First-principles data

RPBE//r2SCAN+rVV10 predicts that the reaction SiH4(g) + NH2* → NH(SiH3)* + H2(g) (exchange with a surface group; the molecule's Si atom gives one of its own H atoms to the leaving group, and takes the surface's) at a surface In atom on H-passivated InN(0001), except at the reaction site (θ_H = 0.75 ML, neighbouring In site occupied by H, cell area 1.30 nm²) (remark: not checked against measurements; the surface rearranged as it relaxed) has an E(separated products) − E(separated reactants) of 0.13 eV.
r2SCAN+rVV10 gives the reaction Ge-Se + H2 → Ge-H + H-Se of one molecule with one Ge-Se bond in amorphous-phase GeSe (search over bonds of this kind, lowest result) (remark: this method missed its lab check on reaction energies; a learned potential made the glass) an overall reaction energy from the free gas molecule and guest-free glass to the product (negative if downhill) of 0.09 eV.
rev-vdW-DF2 gives cyclo[CCHCH₂CHCHCHCHCH]* + O* → cyclo[CCCH₂CHCHCHCHCH]* + OH* on Rh(100) (remark: not checked against measurements) a surface reaction energy ΔE, each adsorbate in its own cell of -0.18 eV.
optB88-vdW//rev-vdW-DF2 predicts that SiHCl₃* scission to SiHCl₂* + Cl* over Ni-terminated δ-phase Ni₂Si (100) (lattice axes b < a < c) carrying 2.9 preadsorbed CH₂CHCH₂ per nm² (lateral cell area: 1.05 nm²) (remark: not checked against measurements; the layer rearranges into a higher form than its reference, and a lower one may exist; a pose with a barely broken bond is lower; an adsorbed state may be short-lived) has a surface reaction energy ΔE, each adsorbate in its own cell of -0.62 eV.
RPBE//rev-vdW-DF2 predicts that the reaction SiCl2CH2CHCH2* → CH2CHCH2* + SiCl2* on Co/Si-terminated CoSi2(110) (remark: not checked against measurements) has a surface reaction energy ΔE, each adsorbate in its own cell of 0.47 eV.
HSE06-D3(BJ)//r2SCAN+rVV10 gives the etch step (*Si)2(*SiF)SiF + NF3(g) → (*Si)(*SiF)SiF2 + *Si(NF2) (NF3 breaking the Si-Si back bond) on Si(100)-(2×1), with one F on each dimer atom (1.18 nm² cell) (remark: not checked against measurements; other bonds change too) a relative energy of the product (separated reactants = 0) of -1.46 eV.
RPBE//r2SCAN+rVV10 predicts that the reaction Sn-O-H* + InMe3 → Sn-O-InMe2* + CH4 (next cycle's ligand exchange; following O-H* + SnCl4 → O-SnCl3* + HCl and then O-SnCl3* + H2O → O-SnCl2(OH)* + HCl and then O-SnCl2(OH)* + H2O → O-SnCl(OH)2* + HCl and then O-SnCl(OH)2* + H2O → O-Sn(OH)3* + HCl; the grafted Sn is bonded to one O and one OH of the surface) on α-cristobalite SiO₂(101) at a hydroxyl coverage of 4.9 nm⁻² (one OH per silanol Si) (lateral cell size 1.63 nm²) (remark: not checked against measurements; other bonds change too; the starting surface has a lower form) has a net energy change from isolated reactants to isolated products of -1.16 eV, a ΔE_rxn from separated reactants to products still adsorbed on the surface of -1.04 eV and a gaseous product desorption energy of -0.12 eV.
rev-vdW-DF2 gives AlH₂Cl* → AlH₂* + Cl* on the Al-terminated D0₂₃ ZrAl₃(110) surface (remark: this method puts whole depositions too far uphill) a surface reaction energy ΔE, each adsorbate in its own cell of 0.14 eV.
RPBE//rev-vdW-DF2 predicts that the reaction CH3C(CH2)C(CH3)CH3* → dmbd* + H* on Al/Ru-terminated RuAl(110) (dmbd: 2,3-dimethylbutadiene) (remark: not checked against measurements) has a surface reaction energy ΔE, each adsorbate in its own cell of -0.42 eV.
r2SCAN on r2SCAN+rVV10 geometries predicts that the reaction Al-O + HBr → Al-Br + H-O of one molecule with one Al-O bond in amorphous-phase Al₃O₃N (one typical 1.79 Å Al–O bond, bonded neighbours: 2 O and 2 N for the target Al, 3 Al for the outgoing O, whose back-bonds lie at 119° and 139° to the bond) (remark: the same calculation in r2SCAN+rVV10 missed its lab check on reaction energies; a learned potential made the glass; other bonds change too; the search is unsure in glasses with a metal; the molecule falls apart with no barrier; includes a lasting rearrangement of the glass) has an overall reaction energy from the free gas molecule and guest-free glass to the product (negative if downhill) of 4.21 eV.
rev-vdW-DF2//r2SCAN+rVV10 gives the ligand transfer F* + SiH2Cl2 → Cl* + SiH2FCl, which hands Cl to a top Ga atom (originally bonded to 3 F and 2 O) on F-terminated β-Ga₂O₃(010) (11.6 F/nm²) (A = 1.37 nm² per surface cell) (remark: not checked against measurements; the ligand ends on another atom; the surface is metastable, as it has a lower form) an energy of reaction between the separated reactants and the separated products of -0.75 eV and an E_des of the gaseous product of 0.01 eV.
RPBE//rev-vdW-DF2 gives the reaction Si3H8* → SiH3SiH2SiH2* + H* on Si-terminated tetragonal WSi2(112) precovered with 9.6 Si per nm² (1.24 nm² cell) (remark: not checked against measurements; the surface itself rearranges) a surface reaction energy ΔE, each adsorbate in its own cell of -0.90 eV.